Pb2LaNbO6 [C2/m] | SevenNet-l3i5+D3(BJ) (machine-learned potential) | lowest optical phonon frequency at Γ (imaginary shown as negative): -38.13 1/cm
Pd₂RuW₂Si₄ [P3m1] | PBEsol | lowest optical phonon frequency at Γ (imaginary shown as negative): 51.55 1/cm
Al₂GaP₃ [P3m1], uniaxial strain ∥ [0001]: -0.8% | GFN1-xTB (tight binding) | lowest optical phonon frequency at Γ (imaginary shown as negative): 73.24 1/cm
Ni₂PtFe₆ [P-3m1] | EAM (force field) | lowest optical phonon frequency at Γ (imaginary shown as negative): 30.47 1/cm
Zn₂PdPt₃Y₂ [P3m1] | PBEsol | lowest optical phonon frequency at Γ (imaginary shown as negative): 60.10 1/cm
LiMgAu8Zn2Ga4 [I4/mmm] | MACE-MPA-0 (machine-learned potential) | lowest optical phonon frequency at Γ (imaginary shown as negative): 18.82 1/cm
Cs₂UO₂Cl₄ (cesium uranyl chloride) [C2/m], (001) plane strained biaxially by +1.5% | PBEsol | lowest optical phonon frequency at Γ (imaginary shown as negative): 32.41 1/cm | average electronic part of the relative permittivity: 2.950 | static refractive index n(0) averaged over directions: 1.718; vs expt.: unstrained Cs2UO2Cl4 (C2/m): refractive index = 1.674 (at 589 nm, middle principal value)
InGa₃N₂As₂ [Pm] | MACE-MPA-0 (machine-learned potential) | lowest optical phonon frequency at Γ (imaginary shown as negative): 64.07 1/cm
AlNaSiO₄ [I-4] | PBEsol | lowest optical phonon frequency at Γ (imaginary shown as negative): 133.4 1/cm | average electronic part of the relative permittivity: 2.414 | static refractive index n(0) averaged over directions: 1.554 | birefringence n∥ − n⊥ relative to the optic axis: 0.010; vs expt.: AlNaSiO4 (carnegieite): refractive index = 1.52 (at 589 nm, single listed value), size of the birefringence = 0.004 (single crystal, at 589 nm)
IrKTe₂ [P-3m1] | GAM | lowest optical phonon frequency at Γ (imaginary shown as negative): 79.22 1/cm
AuBa₂P [R3m] | PBEsol | lowest optical phonon frequency at Γ (imaginary shown as negative): 53.68 1/cm
C₃₈H₂₂ [P2₁/c] | r2SCAN+D3(BJ) | lowest optical phonon frequency at Γ (imaginary shown as negative): 32.08 1/cm
Sn₃Si₂GeN₈ [Cm] | r2SCAN+D3(BJ) | lowest optical phonon frequency at Γ (imaginary shown as negative): 105.6 1/cm | average electronic part of the relative permittivity: 6.275 | static refractive index n(0) averaged over directions: 2.505
FeTi₄Zr₂As₂ [Amm2] | SevenNet-0 (machine-learned potential) | lowest optical phonon frequency at Γ (imaginary shown as negative): 78.35 1/cm
Pd₂PtMn [P4/mmm] | SevenNet-l3i5 (machine-learned potential) | lowest optical phonon frequency at Γ (imaginary shown as negative): 126.2 1/cm
SnAgCs₂Br₅Cl [I4mm] | PBEsol | lowest optical phonon frequency at Γ (imaginary shown as negative): 17.90 1/cm